Computed values

NiAl (space group Cmmm), Pd substituting for Ni, under -2% of biaxial strain in the (110) plane, 12.5% Pd by GGA-PBE → lattice constant a 4.010 Å, lattice constant b 4.208 Å, lattice constant c 2.836 Å, mean distance from the doped site to its 8 nearest neighbours 2.557 Å, change in volume per atom 1.706 %
InGa3Se2S2 (space group P3m1, No. 156), Sb substituting for S (next to 3 Ga), 25% Sb by PBE+D3(BJ) → calculated gap between filled and empty levels 0.000 eV
WSSe (space group P-3m1), sheet, 2 layers by rev-vdW-DF2 → ionization potential 4.8 eV
In2Ga2As3Sb (space group Pm, No. 6), neutral As on the Ga site (next to 4 As), 32-atom cell, from the pure elements by r²SCAN → formation energy 1.9 eV
InGaAl2O6 (space group Cm) by GGA-PBEsol → mean electron effective mass 0.29 electron masses
BaSrTi2O6 (BST50) (space group R3m, No. 160) by GGA-PBE → density 5.350 g/cm³, mean distance to the nearest neighbour 2.055 Å, lattice constant a 5.664 Å, lattice constant c 13.96 Å, mean distance from Ba to its 12 nearest neighbours 2.840 Å, mean distance from Sr to its 12 nearest neighbours 2.842 Å
1T-titanium diselenide, 2D slab, 2 layers by r²SCAN+D3(BJ)-ATM → density of states within about 0.2 eV of the Fermi level 0.179 states/eV per atom
B2 MnRh (1 1 0) surface, 12.5 Å film by SevenNet-0 (machine-learned potential) → surface energy 1.5 J/m²
Nb2W2S5Se3 (space group Pm) by r²SCAN+D3(BJ) (remark: doubtful: the average over energy may be far from the value at the Fermi level itself, and can even change the other way) → density of states within about 0.4 eV of the Fermi level 0.343 states/eV per atom
Ba2ZrSnO6 (space group P4/mmm, No. 123) by GGA-PBEsol → lattice constant a 5.854 Å, lattice constant c 4.170 Å
Ca2HfZrS6 (space group R3), P substituting for S (site 2 of 2), 1 in 18 by GGA-PBE → substitution energy 2.6 eV
ScInSiGeO7 (space group P1) by GGA-PBE → static dielectric constant 11
In3NP2 (space group P3m1, No. 156) by LDA → calculated band gap 0.0 eV
Zr3NbO8 (space group Pmm2, No. 25), neutral O vacancy defect (site 2 of 6), 24-atom cell, from the pure elements by MACE-MPA-0 (machine-learned potential) → formation energy 5.9 eV
In5GaP6 (10-10) surface (space group P31m, No. 157), 6.2 Å film by PW91 → ionization potential 5.5 eV
Si3GeAs4O2 (space group P1, No. 1) by GGA-PBEsol → calculated band gap 0.7 eV
tetragonal germanium dioxide (0 0 1) surface, 7.2 Å film by GGA-PBEsol → surface energy 2.4 J/m²
Al2Cu (1 0 0) surface (space group C2/m, No. 12), 13.4 Å film by GGA-PBE → mean distance to the nearest neighbour 2.633 Å, distance between the film's outermost nuclei 11.43 Å, shortest distance between two atoms 2.619 Å
CoNiCu, (100) film, about 12 Å thick ({0001} on the underlying hexagonal axes), with Rh for the outermost Co by GGA-PBEsol → density of states within about 0.2 eV of the Fermi level 1.123 states/eV per atom, spin polarisation near the Fermi level -45.01 %, largest spin moment on one atom 1.671 μB
AuAg (space group P-6m2, No. 187) by EAM (force field) → volume 17 Å³ per atom
HfNbSe4, Br substituting for Se (next to 1 Hf and 2 Nb) in a sheet, 6.25% Br by GGA-PBE (remark: doubtful: the cells may differ in a second way, such as a distortion that only some of them made, so their differences needn't come from the stated change) → height between the outermost atoms 3.387 Å, mean distance from the doped site to its 3 nearest neighbours 2.861 Å, change in area per atom 0.560 %
W2MoS5Se (space group Cm, No. 8), 2D slab, 1 layer by PET-MAD-S 1.6+D3(BJ) (machine-learned potential) → cleavage energy 0.5 J/m²
2H-CuScO2 (space group P63/mmc), (11-20) surface, 6.4 Å film by GGA-PBEsol → electron affinity 2.1 eV
galena (lead sulfide), (1 1 0)-oriented surface, 8.5 Å film by GGA-PBE → ionization potential 4.7 eV [experiment: PbS (Fm-3m): ionisation energy 5 eV (photoemission threshold)]
WMo3S8 (space group Pmm2) by SCAN → calculated widest gap near the Fermi level 1.010 eV, calculated gap between filled and empty levels 1.010 eV
IrNiSi2 (space group Pmn21), (100) surface, 3.5 Å film by GGA-PBE → mean distance to the nearest neighbour 2.245 Å, distance between the film's outermost nuclei 1.816 Å, shortest distance between two atoms 2.222 Å
IrPd3 (space group Pm-3m, No. 221) by GGA-PBE → longitudinal speed of sound in a polycrystal 4.782 km/s, transverse speed of sound in a polycrystal 2.441 km/s, elastic Debye temperature 330.2 K
PdNiGeSi (0 0 1) surface (space group P21, No. 4), 11.1 Å film by r²SCAN+rVV10 → work function 4.6 eV
CdO (space group Fm-3m), (001) surface, 9.4 Å film by r²SCAN → surface energy 0.8 J/m² [experiment: CdO (Fm-3m): mean surface energy 0.5 J/m² (rough surface enthalpy from heat of dissolution of powder, heat of solution calorimetry)]
CdZnSSe (space group P3m1, No. 156) by GGA-PBE → lattice constant a 4.085 Å, lattice constant c 6.820 Å, density 4.867 g/cm³, mean distance to the nearest neighbour 2.482 Å, shortest distance between two atoms 2.453 Å
HfTiO4 (space group P21), (100) surface, 14.8 Å film by GGA-PBE → ionization potential 7.3 eV
ZrCo6Ge6 (space group P-31m, No. 162), Bi substituting for Ge (site 3 of 3), 1 in 18 by GGA-PBE → density of states within about 0.4 eV of the Fermi level 0.771 states/eV per atom